Calculated properties

Co5Rh2Ni [Cm] | HSE06 hybrid DFT | calculated band gap 0.00 eV
TlCdCrCl6 [P312] | HSE06 hybrid DFT | calculated band gap 3.58 eV
Mo₂Co₅Rh [Amm2, orthorhombic] | PBEsol+DMFT | calculated band gap 0.00 eV
Pd₂Cu₇ [P3̄1m, trigonal], (112̄0) face, film 9.0 angstroms in thickness | BEEF-vdW | calculated band gap 0.00 eV